compound & space group & theory & energy of formation [eV/atom] \\
\hline
Cr8BC3 & C2 & PBEsol & -0.13 \\